r2SCAN+rVV10 gives Hg4SiO4 (space group Cc, monoclinic) a ρ_calc of 9.51 g/cm³, an energy relative to competing phases of 36 meV per atom and a cohesive energy of 3.34 eV per atom. r²SCAN predicts that YFeGe (space group Cmcm) has a maximum local magnetic moment of 2.69 Bohr magnetons, a volume magnetization μ_0M of 0.00 T, an unsigned degree of spin polarisation at E_F of 0.00 % and a lowest energy among non-FM spin configurations, referenced to FM of -41.8 meV per magnetic atom. r2SCAN+rVV10 predicts that Zn2Sb2S5 (space group Cmc21, orthorhombic) has an E_form of -0.58 eV per atom. r²SCAN gives Ti8C2N3 (space group C2/m, monoclinic) a net spin moment of 0.00 μ_B/atom. r²SCAN gives Cu2PtSi (space group Pnma, orthorhombic) an average volume per atom of 13.2 Å³/atom. r²SCAN predicts that the NiTi7N8(102) surface (space group P21/m, monoclinic) has a work function of 3.30 eV. r²SCAN gives AlHf3N5 (space group C2/m, monoclinic) an E_form of -1.80 eV per atom. r²SCAN gives Nb3V2Te4 (space group C2/m) a shear elastic modulus of 31 GPa and an E of 78 GPa. r²SCAN predicts that Fe3N3H2 (space group P1, triclinic) has a shear elastic modulus of 29 GPa and an E of 75 GPa. r²SCAN predicts that HfMoRu (space group Pmma, orthorhombic) has an average volume per atom of 16.4 Å³/atom. r2SCAN+U predicts that Mn2Rh2S5 (space group Pca21, orthorhombic) has an average volume per atom of 18.1 Å³/atom. r²SCAN gives TiMn2Rh (space group P4/nmm, tetragonal) a net spin moment of 0.00 μ_B/atom. r2SCAN+rVV10 predicts that Cr2GeTe3 (space group P21/m, monoclinic) (remark: the magnetic order is undecided) has a maximum local magnetic moment of 3.51 Bohr magnetons, a volume magnetization μ_0M of 0.50 T, an unsigned degree of spin polarisation at E_F of 82 % and a lowest energy among non-FM spin configurations, referenced to FM of 1 meV per magnetic atom. r²SCAN predicts that Y2Ti3Ni (space group R-3m, rhombohedral) has a ρ_calc of 5.21 g/cm³, an energy relative to competing phases of 226 meV per atom, a cohesive energy of 4.42 eV per atom and a DOS at the Fermi level of 1.24 per eV per atom. r2SCAN+rVV10 gives Sb2O (space group R-3m, rhombohedral) an average volume per atom of 29.1 Å³/atom. derived from diffusion Monte Carlo on cohesion (with LDA's fixed nodes) and from the RPA on formation and cohesion (on r2SCAN's orbitals) gives B24C3O2 (space group Cm, monoclinic) a RPA underestimate of E_coh of 0.41 eV per atom. GGA-PBEsol gives Nd3Lu3CrSbTe (space group P-6, hexagonal) a ρ_calc of 8.67 g/cm³, an energy relative to competing phases of 87 meV per atom and a DOS at the Fermi level of 0.79 per eV per atom. HSE predicts that BiOsO4 (space group Cmcm, orthorhombic) has a calculated energy gap of 1.93 eV. r²SCAN predicts that Mn2IrPd (space group I4/mmm) has a shear elastic modulus of 85 GPa and an E of 219 GPa. r²SCAN gives Ba3RuP3 (space group P4/nmm, tetragonal) an E_form of -0.89 eV per atom. r2SCAN+U predicts that CuCoB2O5 (space group P21/c, monoclinic) has a maximum local magnetic moment of 2.57 Bohr magnetons, a volume magnetization μ_0M of 0.00 T and a lowest energy among non-FM spin configurations, referenced to FM of -13 meV per magnetic atom. r²SCAN gives Ag3Sn6As (space group P-4, tetragonal) an E_form of 0.07 eV per atom. r2SCAN+rVV10 predicts that chalcopyrite ZnSnSb2 has a ρ_calc of 5.72 g/cm³ and a cohesive energy of 2.77 eV per atom. In the lab, it shows a density of 5.752 g/cm³ (chalcopyrite, X-ray). r²SCAN predicts that KCu2Cl4F (space group P21/m, monoclinic) has a ρ_calc of 3.18 g/cm³, an energy relative to competing phases of 39 meV per atom and a cohesive energy of 3.15 eV per atom. r2SCAN+rVV10 gives H4Si5C2O8 (space group I-4) a compression modulus of 11 GPa. r²SCAN predicts that Cs2K7Ti4HF26 (space group Cm) has a ρ_calc of 2.96 g/cm³, an energy relative to competing phases of 51 meV per atom and a cohesive energy of 4.66 eV per atom. r²SCAN predicts that Zr3Ti2Mn3 (space group Cm, monoclinic) has a calculated energy gap of 0.00 eV. r²SCAN predicts that Ge2C (space group P-1, triclinic) has a calculated energy gap of 0.00 eV. GGA-PBEsol gives Sm4AsS3 (space group C2/m, monoclinic) a f-electron excitation energy to the unoccupied bands in the Hubbard-I approximation of 6.2 eV. r2SCAN+U gives Mn3Fe9O16 (space group Pm) a net spin moment of 0.68 μ_B/atom. HSE06+D3 gives MnSnVO6 (space group P2/c, monoclinic) a calculated E_g^dir of 1.72 eV and a ρ_calc of 5.68 g/cm³. r2SCAN+U gives Mn2AlO2F3 (space group Pca21) a maximum local magnetic moment of 4.21 Bohr magnetons, a volume magnetization μ_0M of 0.00 T and a lowest energy among non-FM spin configurations, referenced to FM of -17 meV per magnetic atom.